With ωB97X-D3(BJ), we obtain for the gas-phase ligand exchange Pt(MeCp)(CH3)3 + AlH3 → PtH(CH3)3 + AlH2(MeCp) (remark: a species has a lower, rearranged form) a newly formed Pt–H bond distance in product 1 of 1.64 Å, a first-product Mayer bond order for the newly created Pt–H bond of 0.82 and a first product's Hirshfeld charge on platinum of 0.46 e. With transition-state theory on r²SCAN+rVV10, we obtain for the reaction O-H* + Ru(tmm)(CO)3 → O-Ru(CO)3(tmm·H)* (Ru(tmm)(CO)3 = tricarbonyl(trimethylenemethane)ruthenium) at a full inhibitor layer of acetylacetone (enol) (bound by Hacac + OH* → C5H7O2* + H2O; 3.6 per nm²) on amorphous Al2O3 with 7.2 OH/nm² (1.11 nm² cell, gas at 10 Pa) (remark: not checked against measurements; a higher saddle may lie on the way; a surface atom is drawn up, over an unknown barrier; an unconfirmed saddle; one patch of a glass that a learned potential made; the product can fall back, so it assumes a further step that takes 1 s; the slab has a lower form; with estimated vibrations) a log10 of the site-normalized net reaction rate in s⁻¹ at 150 °C, with competing channels neglected of -34.7, a log10 of the site-normalized net reaction rate in s⁻¹ at 250 °C, with competing channels neglected of -30.8 and a log10 of the site-normalized net reaction rate in s⁻¹ at 350 °C, with competing channels neglected of -28.1.